{"formula": "MnAsSe4", "sg": "C2/m", "xc": "r2SCAN+rVV10", "vibrational free energy (50 K) [meV/atom]": 28, "vibrational free energy (100 K) [meV/atom]": 24, "vibrational free energy (200 K) [meV/atom]": 4, "vibrational free energy (298 K) [meV/atom]": -28, "vibrational free energy (600 K) [meV/atom]": -168, "vibrational free energy (1000 K) [meV/atom]": -413}
{"formula": "C15b ZrCu5", "xc": "DFT (r2SCAN)", "vibrational free energy (50 K) [meV/atom]": 30, "vibrational free energy (100 K) [meV/atom]": 27, "vibrational free energy (200 K) [meV/atom]": 8, "vibrational free energy (298 K) [meV/atom]": -22, "vibrational free energy (600 K) [meV/atom]": -156, "vibrational free energy (1000 K) [meV/atom]": -393}
{"formula": "ZnNiScO4", "sg": "#15", "xc": "r2SCAN+U", "vibrational free energy (50 K) [meV/atom]": 67, "vibrational free energy (100 K) [meV/atom]": 66, "vibrational free energy (200 K) [meV/atom]": 59, "vibrational free energy (298 K) [meV/atom]": 44, "vibrational free energy (600 K) [meV/atom]": -36, "vibrational free energy (1000 K) [meV/atom]": -199}
{"formula": "HgP2", "sg": "#160", "xc": "r2SCAN+rVV10", "vibrational free energy (50 K) [meV/atom]": 35, "vibrational free energy (100 K) [meV/atom]": 27, "vibrational free energy (200 K) [meV/atom]": 1, "vibrational free energy (298 K) [meV/atom]": -36, "vibrational free energy (600 K) [meV/atom]": -188, "vibrational free energy (1000 K) [meV/atom]": -447}